First-principles data

Crystal	Symmetry	Case	Theory	Calculated bandgap energy [eV]	lab value
Cu5ZnAl2	Cmmm, orthorhombic	keeping the Ni5ZnAl2 lattice	HISS	0.00	-
CsLaSeTe	R3m, rhombohedral	-	DFT-LDA	1.64	-
V2CSb	P63/mmc, hexagonal	-	hybrid DFT (HSE06)	0.00	-
Bi2WO6	Aea2, orthorhombic	-2.25% axial strain along [010] at fixed cross-section	GW (G0W0@HSE06)	3.65	-
Sc2Pd2Zn	Immm	on the lattice of Sc2Ni2Zn	MS-PBEl	0.00	-
Cu2InGaSe4	I-4, tetragonal	-	PBE0	1.74	-
Mg2Cd2HgTe5	Imm2, orthorhombic	+1.6% biaxial strain parallel to (100)	DFT-LDA	0.67	-
Sc2In2S	R-3m, rhombohedral	uniaxially strained by -0.5% along [11-20]	hybrid DFT (HSE06)	0.00	-
Ba2TeO	P4/mmm, tetragonal	-	revPBE0	2.72	Ba2TeO (P4/nmm): optical gap 3.0 eV (approximate value)
IrC	P63/mmc	-	DFT (r2SCAN)	0.00	-
Ba2SrCu3O6	C2/m, monoclinic	-	DFT (r2SCAN)	0.00	-
BeZn3O4	P-4m2, tetragonal	-	DD-RSH-CAM	4.71	-